DFT results

OH-terminated amorphous SiO2 (4.1 OH nm⁻²), C atom (in C4H10AlO; bonded to 3 H and C; one of 2 alike) of the adsorbed product of the step O-H* + AlMe2(OiPr) → O-AlMe(OiPr)* + CH4, coverage 0.69 per nm² by PBEsol ΔSCF on r2SCAN+rVV10 geometries (remark: not checked against measurements; one small patch, and a learned potential made the glass; the surface is metastable, as it has a lower form; the product may have lower forms) -> C 1s core-level shift with respect to C bound to 3 H and one C in gas-phase dimethylaluminum isopropoxide (DMAI) -0.21 eV
Ru in P63/mmc, Co on Ru's site at the coherent twin boundary on (10-11) by RPBE on r2SCAN geometries (remark: not checked against measurements; this method finds another magnetic state) -> E_seg at the tighter in-plane site of the fault, negative for binding -0.354 eV
gallium zinc oxide (amorphous, 5 Ga per 1 Zn), Zn atom (neighbours O at 1.89, 1.93 and 1.98 Å; H at 1.74 Å; nearest metal Ga at 2.93 Å; 1.74 Å from the defect) at an O vacancy holding one H (charge 0; as H on metal; the missing O was bonded to 2 Ga and 1 Zn; nearest metals Ga at 1.8 Å, Zn at 2.0 Å, Ga at 2.2 Å, Ga at 2.6 Å and Ga at 2.8 Å) by r²SCAN (remark: a learned potential made the glass; it may ionize in a larger cell; this form is never the stable one in HSE06) -> s-like net spin within the atom's PAW radius 0.011 electrons, p-electron spin moment of the atom within its PAW sphere 0.017 electrons, d-projected spin population within the atomic PAW sphere 0.007 electrons
surface reaction MoOCl4_ads → MoCl4_ads + O_ads on Mo(321) with 7.2 × 10¹⁴ cm⁻² of preadsorbed Cl, 1.11 nm² cell by r2SCAN+rVV10//rev-vdW-DF2 (remark: this method puts whole depositions too far uphill; an adsorbed state may be short-lived; it may split as it lands; the layer rearranges into a higher form than its reference, and a lower one may exist) -> reaction energy relative to isolated adsorbed species, without coadsorbate interactions -1.63 eV